Calculated properties

| Formula | Theory | Remark | 0 K thermochemical limit for the reaction [eV] |
|---|---|---|---|
| gas-phase dissociative ionization e⁻ + AlH(SiMe3) → Al(SiMe3) + H⁺ + 2 e⁻ | PBE0-D3(BJ)//ωB97X-D3(BJ) | not checked against measurements | 16.00 |